Simulation summary

otherwise Cl-passivated Ge(001)-2×1 surface, reaction SiH3CH3(g) → SiH3* + CH3* (dissociative adsorption) at the two atoms of one dimer (bare Ge and bare Ge), 2.56 nm² cell by transition-state theory on r2SCAN+rVV10 (remark: this method missed its lab check on barriers; a higher saddle may lie on the way) => log10 of the number of barrier crossings per second per free site from the gas at 1 Torr, 300 °C -5.7, log10 of the number of barrier crossings per second per free site from the gas at 1 Torr, 400 °C -4.7, log10 of the number of barrier crossings per second per free site from the gas at 1 Torr, 500 °C -3.9, log10 of the surface reaction rate constant in s⁻¹, starting from the adsorbed state, at 300 °C -2.5, log10 of the surface reaction rate constant in s⁻¹, starting from the adsorbed state, at 400 °C -0.3, log10 of the surface reaction rate constant in s⁻¹, starting from the adsorbed state, at 500 °C 1.3
α-cristobalite SiO2(101) with 4.9 single silanols per nm², reaction O-TaCl4* + AlHMe2 → O-TaHCl3* + AlMe2Cl (ligand swap with a co-reactant; following O-H* + TaCl5 → O-TaCl4* + HCl; the grafted Ta is bonded to one O and one OH of the surface), 1.63 nm² cell by transition-state theory on ωB97M-V//r2SCAN+rVV10 (remark: not checked against measurements; the products lie above the transition state; the saddle may be that of another motion) => log10 of the number of barrier crossings per second per free site from the gas at 1 Torr, 400 °C 4.6, log10 of the surface reaction rate constant in s⁻¹, starting from the adsorbed state, at 100 °C 5.1, log10 of the surface reaction rate constant in s⁻¹, starting from the adsorbed state, at 200 °C 6.8, log10 of the surface reaction rate constant in s⁻¹, starting from the adsorbed state, at 300 °C 7.8, log10 of the surface reaction rate constant in s⁻¹, starting from the adsorbed state, at 400 °C 8.6
Si(111), with one OH on each top Si atom, reaction O-H* + AlMe3 → O-AlMe2* + CH4 (first ligand exchange), 1.15 nm² cell by transition-state theory on rev-vdW-DF2//r2SCAN+rVV10 (remark: r2SCAN+rVV10 missed its lab check on barriers) => log10 of the number of barrier crossings per second per free site from the gas at 1 Torr and 300 °C 4.6, log10 of the number of barrier crossings per second per free site from the gas at 1 Torr and 400 °C 3.8, base-10 logarithm of the forward reaction rate constant (s⁻¹) from the adsorbed complex at 100 °C 7.7, base-10 logarithm of the forward reaction rate constant (s⁻¹) from the adsorbed complex at 200 °C 8.8, base-10 logarithm of the forward reaction rate constant (s⁻¹) from the adsorbed complex at 300 °C 9.5, base-10 logarithm of the forward reaction rate constant (s⁻¹) from the adsorbed complex at 400 °C 10.0
H-terminated 3C-SiC(001)-(2×1), reaction SiH3(g) + H* → SiH4(g) (abstraction by a radical) at a surface Si atom, 1.52 nm² cell by transition-state theory on r2SCAN+rVV10 (remark: this method missed its lab check on barriers; a barrierless path may exist) => log10 of the number of barrier crossings per second per free site from the gas at 1 Torr, 1100 °C 4.5, log10 of the number of barrier crossings per second per free site from the gas at 1 Torr, 1350 °C 4.6
bare monoclinic HfO2(-111), reaction Si2H6 → SiH3* + SiH3* (dissociative adsorption), 1.31 nm² cell by transition-state theory on rev-vdW-DF2//r2SCAN+rVV10 (remark: r2SCAN+rVV10 missed its lab check on barriers; a barrierless path may exist; a higher saddle may lie on the way) => log10 of the number of barrier crossings per second per free site from the gas at 1 Torr and 100 °C 4.7, log10 of the number of barrier crossings per second per free site from the gas at 1 Torr and 200 °C 3.8, log10 of the number of barrier crossings per second per free site from the gas at 1 Torr and 300 °C 3.3, log10 of the number of barrier crossings per second per free site from the gas at 1 Torr and 400 °C 2.9, base-10 logarithm of the forward reaction rate constant (s⁻¹) from the adsorbed complex at 100 °C 7.4, base-10 logarithm of the forward reaction rate constant (s⁻¹) from the adsorbed complex at 200 °C 8.7
NH<sub>2</sub>/NH-terminated β-Si<sub>3</sub>N<sub>4</sub>(0001) (6.0 and 6.0 nm⁻², respectively), etch step (*N)2SiF2 + HCl(g) → (*N)SiClF2 + *NH (HCl breaking the Si-N back bond; once the site has reacted with 1 HF; the site also has a dative bond to *NH2), 1.50 nm² cell by transition-state theory on ωB97M-V//r2SCAN+rVV10 (remark: r2SCAN+rVV10 missed its lab check on barriers; a higher saddle may lie on the way; a lower path may exist) => common logarithm of the reaction frequency per free site in s⁻¹ at 250 °C, gas supplied at 1 Torr -17.5, common logarithm of the reaction frequency per free site in s⁻¹ at 600 °C, gas supplied at 1 Torr -9.7, log10 of the surface reaction rate constant in s⁻¹ at 25 °C, from the adsorbed state -35.1, log10 of the surface reaction rate constant in s⁻¹ at 250 °C, from the adsorbed state -14.7, log10 of the surface reaction rate constant in s⁻¹ at 600 °C, from the adsorbed state -3.8